PBEsol gives the (010) surface of NbFeGe (Pnma, No. 62) (t_film = 9.5 Å) a WF of 4.59 eV.

PBEsol+SOC gives a (100) slab of YZrAs (~8 Å thick, indexed on the ordered crystal's axes) a WF of 3.57 eV.